ordered InSe0.25S0.75 (P3m1)
functional: PBE0@PBE
calculated band gap: 2.04 eV

Co3SeSi2S (R3m)
functional: r2SCAN
calculated band gap: 0.00 eV

Sr2SnTiO6 (P4/mmm), at 3 GPa
functional: PBE+U
calculated band gap: 3.22 eV

HfVSe4 (R-3m)
functional: SCAN
calculated band gap: 0.00 eV